Calculated properties

formula & symmetry & case & functional & remark & result \\
\hline
gallium(III) nitride & P6_3mc & knocked-on nitrogen atom, wurtzite, coordinated by 4 Ga, 192-atom supercell at 0 K, recoil direction about 3° from [000-1] and 3° from the direction to a bonded neighbor, impact parameter 0.1 Å with the Ga atom 1.9 Å ahead, single trajectory at a recoil energy of 74 eV & r²SCAN molecular dynamics & the pseudopotentials are a few % off in the closest collision & time at which the potential energy reaches its maximum 4.4 fs; distance of the primary knock-on atom (PKA) from its initial position when the potential energy is highest 1.10 Å; Ga–Ga distance of closest approach in the simulation cell 1.94 Å; minimum Ga–N distance reached in the cell 0.92 Å; N–N distance of closest approach in the simulation cell 1.30 Å \\
AlSb & F-43m & recoiling Sb atom, bonded to 4 Al, 144-atom cell at 0 K, kicked about 3° off [111], 68° from pointing at a bonded neighbour, on a line that passes 2.3 Å from the Al atom 4.6 Å ahead, one trajectory after a recoil of 13.1 eV & r²SCAN molecular dynamics & - & time at which the potential energy reaches its maximum 216.0 fs; distance of the primary knock-on atom (PKA) from its initial position when the potential energy is highest 4.35 Å; Al–Al distance of closest approach in the simulation cell 2.30 Å; minimum Al–Sb distance reached in the cell 2.36 Å; Sb–Sb distance of closest approach in the simulation cell 2.53 Å \\
tungsten disulphide & - & knocked-on tungsten atom, 2H, bonded to 6 S, 150 atoms at 0 K, r2SCAN+rVV10 lattice, kick [-1 0.73 0.27 -0.02], 55° off bond, 0.8 Å impact parameter with the W atom 3.1 Å ahead, one run after a 51.4 eV kick & r²SCAN molecular dynamics & - & time at which the potential energy reaches its maximum 170.7 fs; distance of the primary knock-on atom (PKA) from its initial position when the potential energy is highest 3.03 Å; S–S distance of closest approach in the simulation cell 1.98 Å; minimum S–W distance reached in the cell 1.82 Å; W–W distance of closest approach in the simulation cell 1.71 Å \\
boron nitride & F-43m & knocked-on boron atom, single 27.1 eV recoil event in a 184-atom cell at 0 K, 4-fold N coordination, launched ~3° from [110] and 38° from the vector to a bonded neighbour, initial line of flight passing 0.1 Å from the B atom 2.5 Å ahead & r²SCAN molecular dynamics & - & time at which the potential energy reaches its maximum 27.5 fs; distance of the primary knock-on atom (PKA) from its initial position when the potential energy is highest 2.48 Å; B–B distance of closest approach in the simulation cell 1.33 Å; minimum B–N distance reached in the cell 1.12 Å; N–N distance of closest approach in the simulation cell 2.11 Å \\
SiGe & F-43m & recoiling Si atom, bonded to 4 Ge, 144-atom cell at 0 K, kicked along [-1 0.15 0.55], 46° from pointing at a bonded neighbour, on a line that passes 1.1 Å from the Ge atom 4.5 Å ahead, one trajectory after a recoil of 29.7 eV & r²SCAN molecular dynamics & - & time at which the potential energy reaches its maximum 130.4 fs; distance of the primary knock-on atom (PKA) from its initial position when the potential energy is highest 2.42 Å; Ge–Ge distance of closest approach in the simulation cell 2.08 Å; minimum Ge–Si distance reached in the cell 1.54 Å; Si–Si distance of closest approach in the simulation cell 1.92 Å \\
molybdenum(IV) sulfide & - & knocked-on molybdenum atom, 2H, bonded to 6 S, 150 atoms at 0 K, r2SCAN+rVV10 lattice, kick [-1 0.73 0.27 -0.02], 55° off bond, 0.8 Å impact parameter with the Mo atom 3.1 Å ahead, one run after a 42.8 eV kick & r²SCAN molecular dynamics & - & time at which the potential energy reaches its maximum 93.5 fs; distance of the primary knock-on atom (PKA) from its initial position when the potential energy is highest 3.35 Å; Mo–Mo distance of closest approach in the simulation cell 1.66 Å; minimum Mo–S distance reached in the cell 1.83 Å; S–S distance of closest approach in the simulation cell 1.79 Å \\